First-principles data

* FePtPdNi (space group Pmmm): BLYP calculated band-gap energy 0.00 eV
* ordered CdSe<sub>0.5</sub>Te<sub>0.5</sub> (space group R3m): HSEsol calculated band-gap energy 0.96 eV
* InHgAsS<sub>3</sub> (space group Cc): DFT-PBEsol calculated band-gap energy 0.83 eV
* Sr<sub>2</sub>TiVO<sub>6</sub> (space group P4/mmm), sheared by +0.75% between the [100] and [001] axes: DFT-PBEsol calculated band-gap energy 0.00 eV